r²SCAN gives a-InGaZnO4:H_i (sample-averaged, Fermi level at the conduction band minimum (n-type limit), ½H2 reference) (remark: a learned potential made the glass; the activation energy is too high, to judge by measurements) an E_f + E_m (lowest formation energy, long-range migration barrier), q = +1 of 0.11 eV.